We ran optB88-vdW on antiperovskite Ni3ZnC (+1.6% biaxial strain in the (001) plane) and found that its calculated band gap E_g is 0.00 eV.
When hexagonal LiGeN (space group P63mc, #186) is calculated with PBEsol, the lowest zone-center optical phonon frequency (negative if imaginary) is 43.85 cm-1.